First-principles data

Task: estimate the r2SCAN+rVV10 result for cadmium-doped wurtzite ZnO (8.33% of cation sites) ((0001) film, biaxial strain ε = +3%, one quasi-random cation arrangement in a Zn44Cd4O48 cell).
Answer: mass density 5.764 g/cc, effective polar phonon frequency normal to the c axis 379 1/cm and effective polar optical phonon frequency parallel to the c axis 336 1/cm

Task: estimate the PBE0-D3(BJ)//ωB97X-D3(BJ) result for SiBr4 + SiH(CH3)3 → SiHBr3 + SiBr(CH3)3 (gas-phase ligand exchange) (remark: not checked against measurements).
Answer: Δ_rH(298 K) -31.5 kJ/mol

Q: What does HSE give for Mg-site Pd (Pd_{Mg}) in magnesium oxide (charge +1, spin 1/2, about D4h symmetry, nucleus: O with 5 Mg at 2.05 to 2.11 Å and 1 Pd at 2.21 Å, 2.21 Å from the atom with the most spin, mean of 2 alike)?
A: The ¹⁷O A-tensor eigenvalue of smallest magnitude is -48.2 MHz, the ¹⁷O A-tensor eigenvalue of intermediate magnitude is -48.2 MHz, the largest-magnitude principal value of the ¹⁷O hyperfine tensor is -124 MHz and the core-polarization contribution to the ¹⁷O isotropic hyperfine coupling constant is 20.6 MHz.

Task: estimate the RPBE on r2SCAN geometries result for Fe migration by the vacancy mechanism in IrAl (Pm-3m) (on Al's site, paired with a vacancy of Al) (remark: not checked against measurements; activation energies built on it missed their lab check).
Answer: migration barrier in all three dimensions 2.52 eV and peak energy of the highest impurity–vacancy exchange step, measured from the most strongly bound impurity–vacancy pair 2.52 eV

Q: What does PBEsol on HSE06 geometries give for Si-site Au (Au_{Si}) in 4H-silicon carbide (4H host, h site of the Si sublattice, 0 charge state, spin-3/2, near-C3v symmetry)?
A: The total gold spin population is 0.59 electrons, the total carbon spin population is 2.06 electrons and the total silicon spin population is 0.35 electrons.

Q: What does HSE06 ΔSCF on r2SCAN+rVV10 geometries give for a Ga atom (in C2H6GaO; bonded to O and C, and to 2 O of the surface) of the adsorbed product of the step O-GaMe2* + N2O → O-GaMe(OMe)* + N2 (earlier: GaMe3 binds at O-H and loses Me as CH4) on hydroxylated β-Ga2O3(010), with 5.8 terminal OH and 5.8 bridging OH per nm² (coverage 0.73 per nm²) (remark: not checked against measurements; the product may have lower forms)?
A: The Ga 2p3/2 core-level shift with respect to Ga bound to 3 C in gaseous Ga(CH3)3 is 0.00 eV.

Q: What does RPBE//r2SCAN+rVV10 give for the reaction Y* + B(CH3)3(g) → [1 B in Y's place]* + Y(CH3)3(g) at a top Y atom (originally bonded to 5 O) on clean bixbyite Y2O3(111) (1.94 nm² supercell) (remark: not checked against measurements)?
A: The reaction energy of the conversion is 5.47 eV.

Task: estimate the r²SCAN result for an In atom (bonded to 6 O; 2.65 Å from the defect) at interstitial H (charge -1; as a hydroxyl; nearest metals Zn at 2.3 Å, Ga at 2.5 Å, In at 2.7 Å, In at 3.0 Å and Ga at 3.1 Å) in amorphous In-Ga-Zn oxide (In:Ga:Zn = 2:3:1) (remark: not checked against measurements; a learned potential made the glass; it may ionize in a larger cell; metals trap two of the electrons, and in HSE06 such forms are almost never as stable as charge +1; includes a lasting rearrangement of the glass; without the cell's charged background, about 0.2 eV higher per unit of positive charge; with the core hole its sign may differ).
Answer: initial-state In 1s core-level shift (CLS) from the mean In binding energy in the defect-free film -0.28 eV and In 1s binding energy shift without final-state effects, relative to the same atom in the absence of the defect -0.13 eV

Q: What does DLPNO-CCSD(T)/CBS//B3LYP-D4 plus ωB97M-V/SMD solvation give for Ge–O bond cleavage in Ge(OH)3-OSiH3 (a cluster model of SiGe oxide) by aqueous OH⁻ (etchant 1 mol dm⁻³, 1 additional explicit solvent water, associative mechanism) (remark: this method missed its lab check; with so few waters the separated reactants lie too high, so the etchant seems too reactive)?
A: The free energy of the pre-reaction complex with respect to the isolated reactants at 25 °C is -32.3 kJ/mol, the free energy of TS1 with respect to the isolated reactants at 25 °C (Ge–O formation with 2 H transfers) is 9.8 kJ/mol, the Gibbs energy of the addition intermediate at 25 °C measured from the isolated reactants is -45.8 kJ/mol, the Gibbs free energy of TS2 (Ge–O bond cleavage) relative to the separated reactants at 25 °C is -18.7 kJ/mol and the Gibbs free energy of the product complex relative to the separated reactants at 25 °C is -34.5 kJ/mol.

Task: estimate the PBEsol on r2SCAN+rVV10 geometries result for a shorted capacitor of polar (Pca21) Hf0.5Zr0.5O2 (001) between RuAl(110) electrodes (8 cation planes thick, ordered alloy, CsCl-type RuAl strained to fit the film, abrupt single-domain model, polarization counted from cubic fluorite, with 1/2 O added and 1/2 H added for each outermost cation at its top interface) (remark: not checked against measurements).
Answer: ferroelectric modulation of the two-interface mean electron barrier (P↑ minus P↓) 0.08 eV and ΔE (P_up state minus P_down state) -0.21 J/m2

Q: What does HSE06-D3(BJ)//r2SCAN+rVV10 give for the reaction O-Al(OH)(OiPr)* + H2O → O-Al(OH)2* + iPrOH (co-reactant's ligand exchange; following O-H* + AlMe2(OiPr) → O-AlMe(OiPr)* + CH4 and then O-AlMe(OiPr)* + H2O → O-Al(OH)(OiPr)* + CH4; the grafted Al is bonded to one O and one OH of the surface) on (101) surface of α-cristobalite SiO2 with 4.9 Q³ silanols per nm² (cell area 1.63 nm²)?
A: The vacuum-aligned lowest empty level of the slab after reaction and purge of any gaseous product is -1.35 eV.

Task: estimate the RPBE result for a single Ni adatom at a close-packed step of Cu(100) (remark: the same calculation in r2SCAN+rVV10 missed its lab check on metal adatoms).
Answer: atomic adsorption energy at the ascending step edge, relative to the free atom (negative if bound) -3.349 eV